First-principles data

optB88-vdW//rev-vdW-DF2 run on reaction Ru(acac)2(CO)2* → Ru(CH3C(O)CHC(CH2)O)(acac)(CO)2* + H* on Ru(0001), acac: acetylacetonate (remark: this method puts whole depositions too far uphill) finished: reaction energy with each species adsorbed separately = -1.52 eV
r²SCAN+rVV10 run on bare WC(0001), ending in W, reaction MoOCl4 → MoOCl3* + Cl*, slab cell with a surface area of 0.88 nm² (remark: not checked against measurements) finished: reaction energy from the separated reactants to the adsorbed products = -6.37 eV